compound; case; method; remark; result
amorphous HfO2 surface with an OH density of 6.7 nm⁻²; "reaction O-[C3H9Si]* + GaCl3 → O-GaCl2* + [C3H9Si]Cl at a full inhibitor layer of (dimethylamino)trimethylsilane (bound by SiMe3(NMe2) + H* → SiC3H9* + C2H7N; 2.5 per nm²), less one molecule per cell,, A = 1.19 nm² per cell"; r2SCAN+rVV10; "not checked against measurements; one patch of a glass that a learned potential made"; "transition-state energy (relative to the separated reactants) 0.28 eV; reaction energy (from the separated reactants to the adsorbed products) -0.52 eV; reaction energy (from the separated reactants to the separated products) 0.04 eV"
amorphous SiO2 surface with an OH density of 4.1 nm⁻²; reaction Co(CO)3(NO) → Co(CO)2(NO)* + CO, A = 1.45 nm² per cell; HSE06-D3(BJ)//r2SCAN+rVV10; "not checked against measurements; its electronic state is in doubt; one patch of a glass that a learned potential made; the slab has a lower form"; "reaction energy (from the separated reactants to the adsorbed products) 0.53 eV; reaction energy (from the separated reactants to the separated products) 0.65 eV; desorption energy of the gaseous product 0.12 eV"
clean Cu(111) surface; "reaction Ru(EtCp)2 → Ru(EtCp)* + EtCp* (Ru(EtCp)2 = bis(ethylcyclopentadienyl)ruthenium) at a full inhibitor layer of 1,2,4-triazole (bound by triazole → C2H2N3* + ½ H2; 5.4 per nm²), less one molecule per cell,, A = 1.48 nm² per cell"; rev-vdW-DF2//r2SCAN+rVV10; "not checked against measurements; a product has no bond to the surface, and might desorb; the inhibitors move aside, over an unknown barrier"; reaction energy (from the separated reactants to the adsorbed products) 1.44 eV
TiN(111), with a full layer of O in the places of the next N, and H on one O in three; reaction Ru(acac)2(CO)2 → Ru(acac)2(CO)* + CO (Ru(acac)2(CO)2 = bis(acetylacetonato)dicarbonylruthenium), 1.62 nm² cell, gas at 10 Pa; transition-state theory on optB88-vdW//r2SCAN+rVV10; "r2SCAN+rVV10 missed its lab check on sticking probabilities; the saddle may be that of another motion; with estimated vibrations"; "log10 of the net rate per site in s⁻¹, ignoring competing reactions (150 °C) -14.6; log10 of the net rate per site in s⁻¹, ignoring competing reactions (250 °C) -13.1; log10 of the net rate per site in s⁻¹, ignoring competing reactions (350 °C) -12.0; log10 of the net rate per site in s⁻¹, ignoring competing reactions (450 °C) -11.2"
clean Ru(0001) surface; "reaction HfI4 → HfI4* (between the inhibitors) at a full inhibitor layer of 3-hexyne (bound by hexyne → C6H9* + ½ H2; 3.2 per nm²), less one molecule per cell,, 1.57 nm² supercell, gas pressure 10 Pa"; transition-state theory on rev-vdW-DF2//r2SCAN+rVV10; "not checked against measurements; from a constrained structure, not a true saddle; the inhibitors move aside, over an unknown barrier; the top may be a constrained point on the way into the layer; with estimated vibrations"; Arrhenius activation energy of the reaction from the adsorbed state (250 °C) 0.46 eV
bare W(110); "reaction [C6H5N]H* + Al(iBu)3 → [C6H5N]Al(iBu)2* + isobutane (Al(iBu)3 = triisobutylaluminium) at a full inhibitor layer of aniline (bound by aniline → C6H6N* + ½ H2; 2.7 per nm²), 1.48 nm² cell"; optB88-vdW//r2SCAN+rVV10; not checked against measurements; "transition-state energy (relative to the separated reactants) -0.38 eV; activation barrier (from the adsorbed state) 1.17 eV; reaction energy (from the separated reactants to the adsorbed products) -2.11 eV; reaction energy (from the separated reactants to the separated products) -1.45 eV"
amorphous Si3N4 with 4.3 NH2 and 4.3 NH per nm²; "reaction N-H* + Hf(NMe2)4 → N-Hf(NMe2)3* + HNMe2 (Hf(NMe2)4 = tetrakis(dimethylamido)hafnium) at a full inhibitor layer of pinacolborane (bound by HBpin + H* → BC6H12O2* + H2; 1.7 per nm²), less one molecule per cell,, 1.16 nm² cell, gas at 10 Pa"; transition-state theory on r2SCAN+rVV10; "not checked against measurements; crowded by its periodic images; its edge-sharing tetrahedra may be unusually reactive; one patch of a glass that a learned potential made; the slab has a lower form; with estimated vibrations"; "log10 of the net rate per site in s⁻¹, ignoring competing reactions (150 °C) 4.0; log10 of the net rate per site in s⁻¹, ignoring competing reactions (250 °C) 2.3; log10 of the net rate per site in s⁻¹, ignoring competing reactions (350 °C) 0.7"